Computed values

HSE06 run on monoclinic hafnia, S–Sc defect pair (SO–ScHf) (remark: a level of S_O–Sc_Hf may be missing) finished: Eb (positive means attraction) for Fermi energy at mid-gap = 0.33 eV, Eb (positive means attraction) for Fermi energy at the conduction band edge = 0.21 eV, Eb (positive means attraction) for neutral pair from neutral constituents = 1.59 eV